When a (110)-oriented surface of BaNiO2 (No. 63) (spin-restricted) is calculated with r2SCAN+U, the surface energy γ is 0.76 J/m2.
We ran r2SCAN+rVV10 on a (221)-oriented surface of Ta3Al (No. 223) and found that its surface energy γ is 2.64 J/m2.
When a (10-10)-oriented surface of Hf5Ti3N (No. 193) is calculated with DFT-r2SCAN, the surface energy γ is 1.81 J/m2.
We ran DFT-r2SCAN on a (031)-oriented surface of Ba2SrPd (No. 62) and found that its surface energy γ is 0.35 J/m2.
When a (11-20)-oriented surface of Hf3Co8Cu (No. 160) is calculated with DFT-r2SCAN, the surface energy γ is 2.47 J/m2.
When a (10-13)-oriented surface of hexagonal GeSb4Te7 is calculated with DFT-r2SCAN, the surface energy γ is 0.24 J/m2.
We ran r2SCAN+rVV10 on a (101)-oriented surface of MgSnAsP (No. 24) and found that its surface energy γ is 0.90 J/m2.
When the (01-12) surface of Cu12VAs3S16 (R3c) is calculated with DFT-r2SCAN (remark: may be polar), the surface energy γ is 0.38 J/m2.
We ran DFT-r2SCAN on the (114) surface of scheelite-type KTcO4 (I41/a) and found that its surface energy γ is 0.23 J/m2.
When the (01-2) surface of Mg4Ti5MoO16 (P1) is calculated with DFT-r2SCAN, the surface energy γ is 1.11 J/m2.
We ran r2SCAN+rVV10 on a (100)-oriented surface of Cd3Al2Ge3O12 (No. 230) (remark: may be polar) and found that its surface energy γ is 1.74 J/m2.
We ran DFT-r2SCAN on a (100)-oriented surface of La32PN31 (No. 221) and found that its surface energy γ is 0.60 J/m2.